{"formula": "monoclinic Zr2Mo2C3(31-1) slab", "sg": "C2/m, #12", "xc": "DFT-r2SCAN", "E_vac − EF [eV]": 3.74}